Simulation summary

PW91 run on SnSrRu2O6 in Imm2 finished: D(E) averaged from about 0.2 eV below to about 0.2 eV above EF = 0.595 states/eV per atom, spin polarization around the Fermi energy = -36.49 %, maximum site-projected spin moment = 0.826 μB
DFT (PBE) run on Ti2CN in P-3m1, +2.25% uniaxial strain along [0001], other dimensions held finished: theoretical VBM–CBM gap = 0.0 eV
GFN1-xTB (tight binding) run on SiGe in P21/m (remark: doubtful) finished: conduction-band effective mass = 0.31 m_e
PET-OMAD-S (machine-learned potential) run on Ta2NbCN2 in P3m1 finished: single-crystal elastic constant C44 = 161.7 GPa, ν (Hill average) = 0.250, longitudinal acoustic velocity (polycrystalline average) = 6.497 km/s, vt (polycrystal) = 3.753 km/s, elastic Debye temperature θD = 560.1 K
DFT (PBEsol) run on InGa5N6 in P3m1 finished: cell volume per atom = 12 Å³ per atom
DFT (LDA) run on ZnCd2Hg3S3Te3 in Cm, -0.5% biaxial strain in the (001) plane finished: theoretical VBM–CBM gap = 0.0 eV
WC run on brizziite (NaSbO3) finished: theoretical min. direct gap = 2.984 eV [measured: band gap 3.6 eV (ilmenite)]
EAM (force field) run on PtCu2 in P-3m1, +1% biaxial strain in the (0001) plane finished: wavenumber of the lowest-lying optical phonon at the Brillouin zone centre (negative if imaginary) = 72.43 cm^-1
DFT (PBEsol) run on GeSi3O8 in C2, -2% uniaxial strain along [001] finished: cell volume per atom = 14 Å³ per atom
PET-OMat-S (machine-learned potential) run on LiSbTe2 in Fd-3m finished: bulk elastic modulus = 33 GPa
DFT (r2SCAN) run on CoZrP2 in P4/nmm finished: D(E) averaged from about 0.2 eV below to about 0.2 eV above EF = 0.582 states/eV per atom, isotropic shear modulus μ (Hill approximation) = 90.06 GPa, E_Hill = 229.5 GPa, single-crystal elastic constant C11 = 298.5 GPa, single-crystal elastic constant C12 = 101.5 GPa, single-crystal elastic constant C13 = 109.3 GPa
PBE0 run on SiSe2 in P3121, +0.5% biaxial strain in the (0001) plane finished: theoretical VBM–CBM gap = 3.1 eV [measured: unstrained SiSe2 (phase not stated): band gap 2.4 eV]